Simulation summary

According to DFT (r2SCAN), the copper scandium sulfide Cu₄Sc₂S₅ [Cmc2₁] has a calculated band gap of 0.89 eV.

At the hybrid DFT (HSE06) level, the potassium iodide K₅I₄ [C2/m] shows a calculated band gap of 0.00 eV.

According to HSEsol, the rubidium potassium cadmium antimonide RbK₂Cd₃Sb₃ [R32] has a calculated band gap of 0.60 eV.

According to hybrid DFT (HSE06), the yttrium scandium aluminum oxide Y₂ScAlO₆ [P2₁/c] has a calculated band gap of 6.30 eV.

At the DFT (r2SCAN) level, intermetallic Pd₂Tl₂Pb₁₃ [I4/m] shows a calculated band gap of 0.00 eV.

At the hybrid DFT (HSE06) level, Mg₂SbN₃ [P4₂/mnm] shows a calculated band gap of 2.68 eV.

At the hybrid DFT (HSE06) level, K₂ZnSiTe₄ [I4̄] shows a calculated band gap of 2.36 eV.

According to DFT (r2SCAN), the strontium gold fluoride SrAu₂F₈ [I422] has a calculated band gap of 2.74 eV.

According to r2SCAN+D4, ZrCl2 [P-1] has a calculated band gap of 0.30 eV.

At the hybrid DFT (HSE06) level, the lead gold fluoride PbAuF₃ [Pnma] shows a calculated band gap of 4.13 eV.

At the r2SCANh level, the copper cadmium aluminum selenide CuCd₂AlSe₄ [I4̄2m] shows a calculated band gap of 1.65 eV.

According to HSE06 with spin-orbit coupling, SrGaGeH [P3m1] has a calculated band gap of 0.95 eV.

According to hybrid DFT (HSE06), the potassium yttrium copper selenide KY₂CuSe₄ [Cmcm] has a calculated band gap of 1.72 eV.

According to r2SCANh, Ba₂CaPoO₆ [C2/m] has a calculated band gap of 3.29 eV.

At the hybrid DFT (HSE06) level, RaSiI₆ [C2/c] shows a calculated band gap of 1.43 eV.

At the hybrid DFT (HSE06) level, Pd2PtS6 [P21/c] shows a calculated band gap of 1.40 eV.